Computed values

At the r2SCAN+U level, CoLi$_3$F$_5$ (space group No. 143) (remark: the magnetic order is undecided) shows a net spin moment of 0.11 μ_B/atom.